Computed values

- TiPtSi2 [Pmn21], (100) surface, 7.1 Å film: WC (remark: doubtful: it includes the strain energy of another functional's geometry) surface energy 1.48 J/m²
- ordered Hf<sub>0.5</sub>Zr<sub>0.25</sub>Ti<sub>0.25</sub>O<sub>2</sub> [P-42m, #111], neutral Ti on the Hf site (Ti<sub>Hf</sub>), 24-atom supercell: DFT-PBEsol mean outward shift of the defect site's first shell of neighbours -0.008 Å, largest shift of a host atom 0.163 Å
- PtNa<sub>2</sub> [Cmcm, #63], +1.5% biaxial strain in the (10-10) plane: DFT-PBE (remark: doubtful) lattice constant b 8.525 Å
- ordered Hf<sub>0.6</sub>Zr<sub>0.4</sub>N [C2/m, #12], Sc on the Zr site (Sc<sub>Zr</sub>), substituted fraction x = 1/6: DFT-PBE density of states within about 0.4 eV of the Fermi level 0.308 states/eV per atom
- HfSiO4 [Cmmm], (010) surface, 13.1 Å film: DFT (r2SCAN) ionization potential 7.50 eV
- ordered KAl<sub>0.5</sub>In<sub>0.5</sub>Te<sub>2</sub> [I-42m, #121]: PET-OMat-S+D3(BJ) (machine-learned potential) transverse speed of sound in a polycrystal 1.630 km/s, elastic Debye temperature 169.3 K
- Ga<sub>3</sub>As<sub>2</sub>Sb [P3m1, #156], neutral vacancy on the Ga sublattice (V<sub>Ga</sub>) (site 2 of 6), 36-atom supercell: DFT-PBE (remark: doubtful: the moment doesn't fit the electron count, so bands are partly filled on this k-mesh) net spin moment of the cell 0.778 μB, largest spin moment on one atom 0.092 μB
- ordered FeTe<sub>0.25</sub>S<sub>1.75</sub> [R3, #146]: HSEsol calculated band gap 1.52 eV
- ordered Mg<sub>0.8</sub>Cd<sub>0.2</sub>S(11-20) [R3m, #160], slab thickness = 6.1 Å: DFT-PBE calculated smallest direct gap 2.669 eV
- C15b Ni<sub>5</sub>Hf: DFT-PBEsol lattice constant a 6.580 Å [lab value: a = 6.69 Å (fcc)]
- AlPO<sub>4</sub>(100) [I-4, #82], slab thickness = 10.1 Å: DFT-PBEsol surface energy 1.06 J/m²
- Pb<sub>3</sub>SnGe<sub>2</sub>Si<sub>2</sub> [Fmm2, #42]: r²SCAN+SOC (remark: doubtful: it includes the strain energy of another functional's geometry) energy of mixing from Sn2GeSi and Pb2GeSi in the Pmm2 structure 24.06 meV/atom
- AlSc<sub>2</sub>N<sub>3</sub> [C2/m, #12], Sr on the Sc site (Sr<sub>Sc</sub>) (site 1 of 2), dopant: Sr, 6.25%: DFT (LDA) calculated widest gap near the Fermi level 0.485 eV, calculated gap between filled and empty levels 0.000 eV
- ordered In<sub>0.4</sub>Al<sub>0.6</sub>P<sub>0.4</sub>As<sub>0.6</sub> [R3m, #160]: PET-OMAD-S (machine-learned potential) (remark: without LO-TO splitting) top optical phonon 427 cm⁻¹
- PtHfSi [Pnma, #62]: DFT-PBEsol energy of formation -1.16 eV per atom
- ordered In<sub>0.5</sub>Al<sub>0.5</sub>As<sub>0.5</sub>Sb<sub>0.5</sub>(11-20) [R3m, #160], slab thickness = 5.8 Å: DFT-PBEsol (remark: doubtful: the cell's symmetry or starting geometry may have kept it from a lower structure) surface energy 0.57 J/m²